Task: estimate the GAM result for In4As3Bi (space group P-43m).
Answer: cell volume per atom 34.0 Å3/atom

Task: estimate the PBEsol result for the vanadium arsenide VAs4 (space group C2/c).
Answer: heat of formation -0.14 eV per atom

Task: estimate the r2SCAN result for La3As2S (space group P-3m1).
Answer: ρ_ph(300 K) in the ab plane 24.73 uOhm cm, phonon-limited resistivity along the c axis at room temperature 25.64 uOhm cm, electron-phonon coupling strength λ 0.239 and electron MFP at room temperature 10.33 nm

Q: What does PBEsol give for In3BSb4 (space group I-42m)?
A: The cell volume per atom is 29.5 Å3/atom.

Q: What does PBEsol give for CaBePH (space group P3m1)?
A: The bulk modulus B_0 is 75 GPa.

Task: estimate the HSE06+D3(BJ) result for InGeAsS (space group P3m1).
Answer: computed band gap 1.09 eV

Task: estimate the r2SCAN result for intermetallic Mg3Hf4Zr2 (space group P-1) (under 3 GPa) (remark: without LO-TO splitting).
Answer: highest Γ-point phonon frequency 265 1/cm

Task: estimate the PBEsol result for intermetallic PdIn2 (space group Fm-3m).
Answer: mean density of states in a window of roughly ±0.2 eV centred on E_F 0.378 states/eV per atom, ⟨v_F⟩ 11.69 10⁵ m/s, G_H 27.47 GPa, modulus of elasticity (Hill average) 74.90 GPa, C11 125.3 GPa and C12 74.44 GPa

Task: estimate the optPBE-vdW result for the francium molybdenum silver chloride Fr2MoAgCl6 (space group Fm-3m).
Answer: G_H 10.90 GPa, modulus of elasticity (Hill average) 29.04 GPa, C11 40.99 GPa, C12 22.86 GPa, C44 12.33 GPa and highest spin moment of any atom 2.449 Bohr magnetons

Q: What does r2SCAN give for Cs2Rb3KAt6 (space group Cm)?
A: The heat of formation is -1.77 eV per atom.

Task: estimate the LDA result for SnPb2SiO8 (space group Immm).
Answer: heat of formation -1.80 eV per atom

Q: What does LDA give for SrI2 (space group R-3m) (remark: without LO-TO splitting)?
A: The highest Γ-point phonon frequency is 138 1/cm.

Q: What does r2SCAN+D3(BJ) give for the indium gallium antimonide In5Ga2Sb7 (space group I-4m2) (remark: doubtful: the gap is so narrow that the bands may be crossed or inverted)?
A: The computed lowest direct bandgap is 0.090 eV.

Task: estimate the SevenNet-l3i5 (machine-learned potential) result for NaCaAsO4 (space group I-4).
Answer: bulk modulus B_0 35 GPa

Q: What does r2SCAN give for Cu2CdGeSSe3 (space group Cm)?
A: The cell volume per atom is 22.2 Å3/atom.

Q: What does PET-MAD-S 1.6 (machine-learned potential) give for BaMgOPo (space group P6_3mc) (ε_biax = +2% in the (0001) plane)?
A: The cell volume per atom is 28.8 Å3/atom.